{"formula": "orthorhombic GaIn4Te5(010) slab", "sg": "Immm, No. 71", "case": "thickness t = 9.2 Å", "xc": "PBEsol", "remark": "doubtful", "DOS near EF (about ±0.2 eV) [states/eV per atom]": 0.344}
{"formula": "rhombohedral CuAg4S2(0001) slab", "sg": "R-3m, No. 166", "case": "thickness t = 7.1 Å", "xc": "vdW-DF3-opt2", "DOS near EF (about ±0.2 eV) [states/eV per atom]": 0.452}
{"formula": "Ni5SnAs2", "sg": "Immm", "case": "(001) surface, 5.6 Å film", "xc": "MS-PBEl", "DOS near EF (about ±0.2 eV) [states/eV per atom]": 0.807}
{"formula": "monoclinic Co2Mn3(100) slab", "sg": "C2/m, No. 12", "case": "thickness t = 8.2 Å", "xc": "r2SCAN", "remark": "doubtful", "DOS near EF (about ±0.2 eV) [states/eV per atom]": 1.459}
{"formula": "tetragonal RhCa2N2(001) slab", "sg": "I4/mmm, No. 139", "case": "thickness t = 6.1 Å", "xc": "v2-sregTM", "DOS near EF (about ±0.2 eV) [states/eV per atom]": 0.857}
{"formula": "Pd2AsTe", "case": "film with its surfaces parallel to the (11-20) planes, ~8 Å thick, outermost Te replaced by S", "xc": "r2SCAN", "remark": "doubtful", "DOS near EF (about ±0.2 eV) [states/eV per atom]": 0.421}
{"formula": "Cu5Pd7", "case": "film with its surfaces parallel to the (100) planes, ~7 Å slab cut parallel to the {10-10} planes of the hexagonal parent structure", "xc": "r2SCAN", "DOS near EF (about ±0.2 eV) [states/eV per atom]": 1.312}
{"formula": "tetragonal CdPb2SSe2", "sg": "I4mm, No. 107", "xc": "LDA", "DOS near EF (about ±0.2 eV) [states/eV per atom]": 0.087}
{"formula": "AlAu6MgBa2", "case": "film with its surfaces parallel to the (11-20) planes, ca. 10 Å thick, in the ordered crystal's own setting, outermost Au sites occupied by Cu", "xc": "r2SCAN", "DOS near EF (about ±0.2 eV) [states/eV per atom]": 0.423}
{"formula": "tetragonal CuPtSc(110) slab", "sg": "I4mm, No. 107", "case": "thickness t = 9.5 Å", "xc": "r2SCAN", "DOS near EF (about ±0.2 eV) [states/eV per atom]": 0.517}
{"formula": "tetragonal Y3Te2Se(001) slab", "sg": "I4/mmm, No. 139", "case": "thickness t = 9.1 Å", "xc": "GAM", "DOS near EF (about ±0.2 eV) [states/eV per atom]": 0.351}
{"formula": "Hf4Fe", "sg": "I4/m", "case": "(100) surface, 3.8 Å film", "xc": "HISS", "DOS near EF (about ±0.2 eV) [states/eV per atom]": 0.632, "spin polarisation in the vicinity of the Fermi level [%]": -29.15, "maximum local spin moment [μB]": 3.114}